Simulation summary

Within r2SCAN+U, orthorhombic Cr2O5Ti [Cmcm] is found to have a hole effective mass along the a axis of 0.52 mₑ, a hole effective mass along b of 2.8 mₑ and a m*h,∥c of 4.1 mₑ.

Within r2SCAN+rVV10, orthorhombic InNaP2Rb2 [Ibam] is found to have a hole effective mass along the a axis of 0.58 mₑ, a m*h,∥c of 1.9 mₑ and a hole effective mass along b of 7.5 mₑ.

monoclinic Br6K2MgSr [P21/c] was studied in r2SCAN+rVV10, where its mh* (2° from c*) equals 4.0 mₑ, its hole band mass in a direction inclined at 2° to [100] equals 11 mₑ and its hole effective mass along b equals 14 mₑ.

C36H34O4 [P-1] was studied in r2SCAN+rVV10, where its hole effective mass mh* at 32° to the [101] axis equals 2.0 mₑ and its hole effective mass mh* at 15° to the [10−1] axis equals 14 mₑ.